Calculated properties

With a calculation of effective masses (r2SCAN on HSE06's structure, without spin-orbit coupling), we obtain for Ba4Sn3O10 [I4/mmm] an energy separation between the VBM and the opposite-spin valence band edge of 0.00 eV.